Simulation summary

Within hybrid DFT (HSE06), a-In-Zn-O (In:Zn = 1:1) containing an O_i defect (at a site where it rests at charge 0 as a peroxide ion, with O bonded to Zn at 2.04 Å, In at 2.21 Å, Zn at 2.27 Å, and O bonded to Zn at 2.07 Å, In at 2.17 Å, Zn at 2.28 Å) (remark: a learned potential made the glass; not checked against measurements, and a related check on crystals missed; a single hole may be bound too weakly; one site in one model) is found to have an effective correlation energy U of -0.38 eV. Within harmonic transition-state theory on r²SCAN+rVV10//rev-vdW-DF2, the formation of CH2CCHC(CH2)O* and H* from adsorbed CH2CCHC(CH2)OH on (010)-oriented ScSi with Sc/Si surface termination (Miller indices for c < a < b) (remark: the same calculation in rev-vdW-DF2 missed its lab check on barriers) is found to have a base-10 logarithm of the forward reaction rate constant in s⁻¹ at 200 °C of 9.5, a base-10 logarithm of the forward reaction rate constant in s⁻¹ at 300 °C of 10.1, a base-10 logarithm of the forward reaction rate constant in s⁻¹ at 400 °C of 10.5, a log10 of the backward rate constant in site⁻¹ s⁻¹ at 300 °C and unit coverages of -1.1 and a log₁₀ of the surface reaction probability per collision from the gas phase at 300 °C of 0.0. An O vacancy defect complexed with a Hf atom occupying an In lattice site in indium gallium zinc oxide InGaZnO4 [P2/m, no. 10] (cation-ordered model, In site with 6 nearest-neighbour O averaging 2.19 Å, O site with 1 Ga and 3 In nearest neighbours averaging 2.15 Å, net spin moment 0 μB for charge +3 and 1 μB for charge +2) was studied in hybrid DFT (HSE06) (remark: one charge is never the lowest (negative U); the pair isn't bound at some charges), where its configuration coordinate displacement ΔQ for the +3/+2 transition equals 4.11 amu^½ Å and its largest single-atom relaxation between charge states +3 and +2 equals 0.20 Å. Within r²SCAN + SOC + Boltzmann transport with a constant mean free path, Zr4CuP [P4/mcc] (r2SCAN structure) (remark: the same calculation in r2SCAN missed its lab check) is found to have a Hall carrier density at 295 K from the absolute value of the average Hall coefficient of 4.31 ×10²² cm⁻³ and a Hall mobility μH at 295 K per nanometer of mean free path of 0.820 cm² V⁻¹ s⁻¹. Within transition-state theory on HSE06-D3(BJ)//r²SCAN+rVV10, the reaction BuSH → SBu* + H* (by S-H scission; BuSH = butanethiol) on amorphous MoO3 slab with a surface OH density of 4.1 per nm², modeling the native oxide on molybdenum (10 Pa gas pressure, 1.46 nm² cell) (remark: r2SCAN+rVV10 missed its lab check on sticking probabilities; an upper limit; from a constrained structure, not a true saddle; one patch of a glass that a learned potential made; other bonds change too; the product can fall back, so it assumes a further step that takes 1 s; with estimated vibrations) is found to have a log10 of the net turnover frequency in s⁻¹ at 150 °C, neglecting competing reactions of -6.9, a log10 of the net turnover frequency in s⁻¹ at 250 °C, neglecting competing reactions of -7.8, a log10 of the net turnover frequency in s⁻¹ at 350 °C, neglecting competing reactions of -8.8 and a log10 of the net turnover frequency in s⁻¹ at 450 °C, neglecting competing reactions of -9.6. the oxidative addition reaction RuCl2(CO)2 + HCl → RuHCl3(CO)2 in the gas phase was studied in ωB97X-D3(BJ), where its entropy of reaction at 298 K and 1 bar equals -137.3 J/(mol K) and its ΔZPE_rxn equals 7.1 kJ mol⁻¹. the gas-phase reaction AsH2(SiH3) → AsH + SiH4 was studied in CCSD(T)//PBE0-D3(BJ) (remark: not checked against measurements), where its enthalpy change of the reaction at 298 K equals 174.7 kJ mol⁻¹. Within r²SCAN+rVV10, RuO4 adsorbed on clean Ir(111) (cell footprint 1.02 nm²) (remark: a lower, reacted state exists) is found to have a d_min(O_molecule–Ir_surface) of 1.89 Å, a d_min(Ru_molecule–Ir_surface) of 2.56 Å, an adsorption-induced elongation of the molecule's longest-stretched Ru-O bond of 14 % and a net molecular charge in the adsorbed state (Bader partitioning) of -1.19 e. A Ga atom (bonded to 4 O; 3.57 Å from the defect) at an O vacancy holding one H (charge -1; as H on metal; the missing O was bonded to 2 In, 1 Ga and 1 Zn; nearest metals In at 1.8 Å, In at 1.9 Å, In at 2.7 Å, In at 3.3 Å and Ga at 3.6 Å) in amorphous In-Ga-Zn-O (In:Ga:Zn = 5:1:3) was studied in DFT (r2SCAN) (remark: such values missed their lab check; a learned potential made the glass; it may ionize in a larger cell; metals trap two of the electrons, and in HSE06 such forms are almost never as stable as charge +1), where its C_Q(⁷¹Ga) equals 13.8 MHz and its asymmetry ηQ of the quadrupole coupling tensor equals 0.62. the gas-phase reaction WOBr4 + NH3 → WOBr3(NH2) + HBr was studied in CCSD(T)//PBE0-D3(BJ) (remark: not checked against measurements), where its enthalpy change of the reaction at 298 K equals 17.4 kJ mol⁻¹. Within r²SCAN+rVV10, K in an interstitial position in h-BN (remark: this charge state isn't settled) is found to have a nearest-neighbor K-B distance (charge state 0) of 2.43 Å. the gas-phase dissociative ionization e⁻ + GaH(OMe) → GaH + OCH3⁺ (rearranged) + 2 e⁻ was studied in B2GP-PLYP-D3(BJ)//ωB97X-D3(BJ) (remark: not checked against measurements), where its 0 K thermochemical limit for the reaction equals 9.59 eV. Within harmonic transition-state theory on RPBE//rev-vdW-DF2, the reaction RhCp(CO)* → Rh(CO)* + (Cp)* on Rh(211) (remark: the saddle has no imaginary mode on a rigid slab) is found to have a base-10 logarithm of the forward reaction rate constant in s⁻¹ at 200 °C of 8.4, a base-10 logarithm of the forward reaction rate constant in s⁻¹ at 300 °C of 9.2, a base-10 logarithm of the forward reaction rate constant in s⁻¹ at 400 °C of 9.7 and a log10 of the backward rate constant in site⁻¹ s⁻¹ at 300 °C and unit coverages of 8.6. Within B2GP-PLYP-D3(BJ)//ωB97X-D3(BJ), the gas-phase dissociative electron attachment e⁻ + HfCl2(OH) → HfCl(OH)⁻ + Cl (remark: not checked against measurements) is found to have a 0 K thermochemical limit for the reaction of 4.39 eV. Within PBE0-D3(BJ)//ωB97X-D3(BJ), gas-phase Zr(OH)2 fragmentation yielding Zr(OH) and OH (remark: not checked against measurements; a ground state's spin is unsure) is found to have a bond dissociation energy D_0 of 5.50 eV. Within r²SCAN ΔSCF, an Al atom (bonded to 5 O at 1.94 to 2.08 Å and 1 N at 2.04 Å; 2.3 Å into the amorphous Al2O3 from the electrode's outer plane) in a stack of amorphous Al2O3 film with TiN(001) top and bottom electrodes (remark: atoms' shifts narrowly missed their lab check; one small model of the interface; the stack has a lower, rebuilt form; the shift's zero is unsure by a few tenths of an eV; the frozen core made Al's shifts 12% off in test molecules) is found to have an Al 2p core-electron binding energy shift (ΔCEBE), zeroed at the mean for amorphous Al2O3 lying 3 to 5.5 Å from the metal of 0.03 eV. a free-standing (111) film of 8 cation layers cut from polar orthorhombic (Pca21) ZrO2 (polar axis c, in-plane lattice relaxed, with areas as cut, bare) was studied in r²SCAN+rVV10 (remark: not checked against measurements), where its mean cation q_Bader (cation layer 1 from the +P face) equals 2.64 e, its mean cation q_Bader (cation layer 2 from the +P face) equals 2.68 e, its mean cation q_Bader (cation layer 3 from the +P face) equals 2.68 e, its mean cation q_Bader (cation layer 4 from the +P face) equals 2.68 e, its mean cation q_Bader (cation layer 5 from the +P face) equals 2.68 e and its mean cation q_Bader (cation layer 6 from the +P face) equals 2.68 e. Within HSE06+rVV10 on r²SCAN+rVV10 geometries, a single Al adatom on free-standing monolayer h-BN containing a B monovacancy with its 3 edge atoms substituted by O (adsorption minimum, periodically repeated 71-atom sheet) is found to have a HOMO energy relative to the vacuum level on the atom's side of -3.35 eV and a LUMO energy relative to the vacuum level on the atom's side of -1.61 eV. Within HISS + one-dimensional multiphonon theory with HSE06 coupling, Ca in an interstitial position in Si-I (spin state with total moment 0 μB for defect charge +2 and 1 μB for defect charge +1) (remark: from an extrapolated curve; other routes probably dominate; such values missed their lab check badly, and real capture can be far faster) is found to have a σn (direct multiphonon, 300 K, q = +2) of 6.4e-17 cm². the reaction CH2CHC(O)CHCCHC* → CHCHC(O)CHCCHC* + H* on Ni(111) was studied in harmonic transition-state theory on RPBE//rev-vdW-DF2, where its base-10 logarithm of the forward reaction rate constant in s⁻¹ at 200 °C equals 3.8, its base-10 logarithm of the forward reaction rate constant in s⁻¹ at 300 °C equals 5.4, its base-10 logarithm of the forward reaction rate constant in s⁻¹ at 400 °C equals 6.6 and its log10 of the backward rate constant in site⁻¹ s⁻¹ at 300 °C and unit coverages equals 6.2. HfCl4 on the α-cristobalite SiO2(101) facet with 4.9 F atoms per nm² (adsorbed without dissociation, 0.61/nm²) was studied in r²SCAN+rVV10, where its shortest adsorbate–surface Hf–F distance equals 2.56 Å and its largest Hf-Cl bond length change upon adsorption equals 0.035 Å. Within ωB97M-V//r²SCAN+rVV10, the reaction Mg* + 2 Cl* + THF(g) → Mg vacancy + MgCl2(THF)(g) at a top Mg atom (originally bonded to 5 Cl) on MgCl2(10-14) (1.56 nm² cell) (remark: not checked against measurements) is found to have an energy of the overall reaction per atom removed of 2.06 eV. The reaction Y(hfac)2* + F* + Hhfac(g) → Y(hfac)3* + HF(g) at a top Y atom (originally bonded to 3 O and 3 F) on fluorine-terminated bixbyite-type Y2O3(111) with a F surface density of 3.1 nm⁻² (simulation cell with a 1.94 nm² cross-section parallel to the surface) was studied in rev-vdW-DF2//r²SCAN+rVV10 (remark: not checked against measurements; a state may be metastable), where its reaction energy of ligand uptake equals 1.06 eV. Within DFT (r2SCAN), Ge [Fd-3m, no. 227] ([110] compression with full transverse and shear relaxation) is found to have a Ge–Ge bond length (most elongated bond, 10% compressive strain) of 2.447 Å, a Ge–Ge bond length (most elongated bond, 12% compressive strain) of 2.445 Å, a Ge–Ge bond length (most elongated bond, 14% compressive strain) of 2.443 Å, a Ge–Ge bond length (most elongated bond, 15% compressive strain) of 2.444 Å, a Ge–Ge bond length (most elongated bond, 15.5% compressive strain) of 2.447 Å and a Ge–Ge bond length (most elongated bond, 16% compressive strain) of 2.456 Å. The reaction O-H* + SiMe3Cl → O-SiMe3* + HCl (SiMe3Cl = chlorotrimethylsilane) on amorphous HfO2 with 6.7 OH per nm² (1.19 nm² cell, gas at 10 Pa) was studied in transition-state theory on r²SCAN+rVV10 (remark: this method missed its lab check on sticking probabilities; a lower path may exist; one patch of a glass that a learned potential made), where its activation energy of the reaction from the adsorbed state, from the local Arrhenius slope at 250 °C equals 0.92 eV, its log10 of the prefactor of the reaction from the adsorbed state in s⁻¹ at 250 °C equals 12.1, its log10 k_fwd (k_fwd in s⁻¹, adsorbed reactant) at 250 °C equals 3.2 and its log10 of the reactive sticking coefficient at 250 °C equals -5.9. Within PBE0-D3(BJ)//ωB97X-D3(BJ), an intermediate of the gas-phase protolysis Ru(dmpd)2 + HCl → Ru(dmpd)Cl + Hdmpd (singlet, whose only reacting bonds are the old Ru-C and the new H-C; Hdmpd: 2,4-dimethyl-1,3-pentadiene, dmpd: 2,4-dimethylpentadienyl) (remark: not checked against measurements) is found to have an enthalpy relative to the separated reactants at 298 K of 31.6 kJ mol⁻¹. an isolated Cu adatom on Cu(100) with 0.25 ML of Ti substituted into the surface layer was studied in DFT (PBEsol) (remark: not checked against measurements; the added element's arrangement is assumed), where its Ed (hopping, easiest direction) equals 0.661 eV and its E_exch, barrier for swapping with a top-layer atom equals 0.288 eV. The reaction NH2* + OctPO3H2 → C8H18O3P* + NH3 (OctPO3H2 = octylphosphonic acid) on amorphous Si3N4 with 4.3 NH2 and 4.3 NH per nm² (2.33 nm² cell, gas at 10 Pa) was studied in transition-state theory on ωB97M-V//r²SCAN+rVV10 (remark: r2SCAN+rVV10 missed its lab check on sticking probabilities; its edge-sharing tetrahedra may be unusually reactive; one patch of a glass that a learned potential made; other bonds change too; the slab has a lower form; with estimated vibrations), where its log10 of the net turnover frequency in s⁻¹ at 150 °C, neglecting competing reactions equals 4.3, its log10 of the net turnover frequency in s⁻¹ at 250 °C, neglecting competing reactions equals 4.2, its log10 of the net turnover frequency in s⁻¹ at 350 °C, neglecting competing reactions equals 4.2 and its log10 of the net turnover frequency in s⁻¹ at 450 °C, neglecting competing reactions equals 3.9. the surface dissociation step C2H2(ad) → 2 CH(ad) on NiAl(110), Al/Ni termination was studied in harmonic transition-state theory on r²SCAN+rVV10//rev-vdW-DF2 (remark: the same calculation in rev-vdW-DF2 missed its lab check on barriers), where its base-10 logarithm of the forward reaction rate constant in s⁻¹ at 200 °C equals -3.0, its base-10 logarithm of the forward reaction rate constant in s⁻¹ at 300 °C equals -0.2, its base-10 logarithm of the forward reaction rate constant in s⁻¹ at 400 °C equals 1.8, its log10 of the backward rate constant in site⁻¹ s⁻¹ at 300 °C and unit coverages equals 3.7 and its log₁₀ of the surface reaction probability per collision from the gas phase at 300 °C equals 0.0. Within DFT-LDA, gadolinium-doped tetragonal Hf0.5Zr0.5O2 (space group P42/nmc) with Gd on 12.5% of its cation sites and compensating vacancies on 3.12% of its O sites (epitaxial constraint: polar phase (111), biaxial strain +2%, orientation of lowest energy for this phase, 1 SQS, Hf14Zr14Gd4O62) (remark: not checked against measurements; the tetragonal cell is distorted, and is tetragonal only on average) is found to have a short lattice constant of the pseudocubic cell of 5.100 Å, a length of the middle pseudocubic axis of 5.131 Å and a max(apc, bpc, cpc) of 5.142 Å. the aqueous acid–base equilibrium [RuO2F(OH)(H2O)] ⇌ H⁺ + [RuO2F(OH)2]⁻ was studied in PBE0-D3(BJ)/SMD//B3LYP-D4 with 12 explicit outer waters (remark: the same calculation in ωB97M-V/SMD missed its lab check; the method's mean absolute error on like measurements is 2.2 log units; a closed shell was kept, though an open one is lower), where its pKa value at 25 °C equals 3.5. Within r²SCAN+rVV10//rev-vdW-DF2, the reaction HCHO* → CH2* + O* on Ru(0001) precovered with 1.9 (EtCp) per nm² (1.59 nm² cell) (remark: not checked against measurements) is found to have a ΔE of reaction with adsorbates at infinite separation of -1.23 eV.